{"formula": "hexagonal BaPt2Ge", "sg": "P6_3/mmc", "xc": "SevenNet-l3i5 (machine-learned potential)", "formation energy per atom [eV/atom]": -0.75}
{"formula": "SnTeS4", "sg": "P2/m", "xc": "r²SCAN+rVV10", "remark": "doubtful: it includes the strain energy of another functional's geometry", "formation energy per atom [eV/atom]": -0.27}